Simulation summary

[r²SCAN+rVV10 with HSE06 band edges] P4/mmm FePt(101)/R-3c IrF3(11-20) contact (remark: this method failed a lab check: a barrier's change between two metals on one substrate): barrier height ΦBn = 2.29 eV, barrier height ΦBp = 0.937 eV
[r²SCAN+rVV10 with HSE06 band edges] Pm-3m Cu3Au(110)/R-3m B6P(10-11) contact (remark: this method failed a lab check: a barrier's change between two metals on one substrate): barrier height ΦBn = 1.68 eV, barrier height ΦBp = 1.52 eV
[r²SCAN+rVV10 with HSE06 band edges] I4_1md NbP(101)/P2_1/c Pb2O3(10-1) contact (remark: this method failed a lab check: a barrier's change between two metals on one substrate): barrier height ΦBn = 0.0852 eV, barrier height ΦBp = 1.90 eV
[r²SCAN+rVV10 with HSE06 band edges] Fm-3m Ag(100)/P-4m2 Si3Ge(210) [diamond structure (310)] contact (remark: this method failed a lab check: a barrier's change between two metals on one substrate): barrier height ΦBn = 0.571 eV, barrier height ΦBp = 0.254 eV
[r²SCAN+rVV10 with HSE06 band edges] Fm-3m Ag(111) on F-43m TmNiSb(110) (remark: this method failed a lab check: a barrier's change between two metals on one substrate; 4f levels left out): barrier height ΦBn = 0.204 eV, barrier height ΦBp = 0.179 eV
[r²SCAN+rVV10 with HSE06 band edges] Fm-3m YSb(100) on R-3m CaCN2(01-12) (remark: this method failed a lab check: a barrier's change between two metals on one substrate): barrier height ΦBn = 2.27 eV, barrier height ΦBp = 2.58 eV
[r²SCAN+rVV10 with HSE06 band edges] R-3m Sb(0001)/P-1 CaGe2O5(10-1) contact (remark: this method failed a lab check: a barrier's change between two metals on one substrate): barrier height ΦBn = 0.865 eV, barrier height ΦBp = 3.81 eV
[r²SCAN with HSE06 band edges] Ti on InAlP2(110) (remark: this method failed a lab check: a barrier's change between two contacts on one III–V crystal; this method failed a lab check: a barrier's change between two nitrides or other such compounds on Si or Ge): barrier height ΦBn = 0.991 eV, barrier height ΦBp = 1.24 eV
[r²SCAN+rVV10 with HSE06 band edges] Pd(111) on Al2O3(100) (β-gallia structure): barrier height ΦBn = 3.28 eV
[r²SCAN+rVV10 with HSE06 band edges] Ca-terminated orthorhombic perovskite-structured CaZrO3(010)/Ir(001) interface: barrier height ΦBn = 2.36 eV
[r²SCAN+rVV10 with HSE06 band edges] Fm-3m Ir(100)/I4mm BaSrTi2O6(110) [perovskite (100)] contact (remark: this method failed a lab check: a barrier's change between two metals on one substrate): barrier height ΦBn = 0.528 eV, barrier height ΦBp = 2.78 eV
[r²SCAN+rVV10 with HSE06 band edges] P4/mbm Ta3B2(100)/Imma SiB3(010) contact, fit 2 (remark: this method failed a lab check: a barrier's change between two metals on one substrate): barrier height ΦBn = 0.406 eV, barrier height ΦBp = 1.78 eV
[r²SCAN+rVV10 with HSE06 band edges] Cmcm ScGe(010)/P-3m1 CaO2H2(0001) contact (remark: this method failed a lab check: a barrier's change between two metals on one substrate): barrier height ΦBn = 0.549 eV, barrier height ΦBp = 5.59 eV
[r²SCAN+rVV10 with HSE06 band edges] Pnma NiSi(011)/P2_12_12_1 KAs(001) contact (remark: this method failed a lab check: a barrier's change between two metals on one substrate): barrier height ΦBn = 0.436 eV, barrier height ΦBp = 0.910 eV
[r²SCAN+rVV10 with HSE06 band edges] Im-3m W(110)/Pnma Bi2S3(100) contact (remark: this method failed a lab check: a barrier's change between two metals on one substrate): barrier height ΦBn = 0.533 eV, barrier height ΦBp = 1.09 eV
[r²SCAN+rVV10 with HSE06 band edges] Fm-3m ThN(100)/F-43m ZnSe(100) contact (remark: this method failed a lab check: a barrier's change between two metals on one substrate): barrier height ΦBn = 0.381 eV, barrier height ΦBp = 1.96 eV